{"compound": "Si", "system": "Sn–Ga complex (Sn_Si–Ga_Si), net spin moment: 0 μB for charge +1, 1 μB for charge 0", "method": "HISS", "remark": "one charge would lose its carrier to a band; such barriers missed their lab check, and real ones can be far lower", "classical hole trapping barrier from configuration-coordinate potential energy curves, defect charge 0 before capture [eV]": 0.08, "non-radiative hole-capture barrier by Marcus theory, starting from charge state 0 [eV]": 0.08}